VFeZnO₄ (No. 12) / DFT-HSE06 / largest sphere-integrated Fe moment magnitude: 4.03 μB / largest sphere-integrated V moment magnitude: 1.52 μB / largest sphere-integrated O moment magnitude: 0.20 μB
MnLi₂SiSe₄ (No. 31) / DFT-r2SCAN / volume per atom: 23.4 A^3/atom
Mg7NiO8 (P4/mmm) / r2SCAN+U / m_e* in the ab plane: 2.1 m0
Rh₂Ba₆PBr₃ (No. 12) / r2SCAN+rVV10 / average Bader charge of Ba: 1.26 e / average Bader charge of Rh: -1.59 e / average Bader charge of P: -1.82 e / average Bader charge of Br: -0.85 e
CsRb2PdCl5 (P4/mbm) / r2SCAN+rVV10 / ab-plane hole mass: 6.5 m0 / c-axis hole mass m_h,c: 4.0 m0
La2Pd4AsP3 (P-4m2) / DFT-r2SCAN / CIE L*: 71 / a* (CIELAB colour): -2 / b*: 0.00 / chroma C*: 2
La₂SiTe (No. 194) / r2SCAN+rVV10 / Drude plasma energy ħΩ_p: 0.72 eV / RMS Fermi velocity: 3.26 ×10⁵ m/s / electrical resistivity times electron MFP: 345 ×10⁻¹⁶ Ω m² / minimum plasma energy ħω_p: 0.46 eV / maximum plasma frequency: 0.81 eV / ρλ along the most favorable axis: 291 ×10⁻¹⁶ Ω m²
Rh₂MgAs (No. 123) / DFT-r2SCAN / Fermi-level DOS projected onto Rh 4d orbitals (per eV per Rh atom): 0.37 / Fermi-level DOS projected onto As 4s orbitals (per eV per As atom): 0.081 / Fermi-level DOS projected onto As 4p orbitals (per eV per As atom): 0.27
Al₅ZnBa₅ (No. 187) / DFT-r2SCAN / fractional change in magnetic moment per fractional change in volume: 0.16 / modulus of hydrostatic compression: 27.1 GPa
Al₃TiY₂ (No. 166) / DFT-r2SCAN / volume per atom: 21.0 A^3/atom
PtIrRh (No. 156) / DFT-r2SCAN / NN Rh–Ir separation: 2.65 Å / shortest Pt–Pt bond length: 2.73 Å
Ba2CoTiO6 (C2/m) / DFT-HSE06 / largest sphere-integrated Co moment magnitude: 3.08 μB / largest sphere-integrated O moment magnitude: 0.16 μB
BiTl₂AsTe₄ (No. 10) / r2SCAN+rVV10 / EFG V_zz (Bi): 3.48 ×10²¹ V/m² / asymmetry parameter η of the Bi EFG tensor: 0.19 / magnitude of the Bi quadrupole coupling constant: 35.5 MHz / frequency of the uppermost Bi NQR line: 5.90 MHz / EFG V_zz (As): -1.92 ×10²¹ V/m² / asymmetry parameter η of the As EFG tensor: 0.84
PbS (No. 63) / r2SCAN+rVV10 / electron effective mass along [010]: 0.091 m0 / conduction-band effective mass along c: 1.1 m0 / electron effective mass along the a axis: 3.2 m0 [experimental value: PbS (halite, Fm-3m): electron mass = 0.16 m_e, electron mass = 0.16 m_e (density-of-states)]
CeTl₃Cl₇ (No. 8) / DFT-HSE06 / calculated smallest direct gap: 1.91 eV / calculated band gap including spin-orbit coupling: 1.74 eV / calculated smallest same-k valence-to-conduction gap with SOC: 1.75 eV
NbMnLaCaO₆ (No. 7) / r2SCAN+U / compression modulus: 150 GPa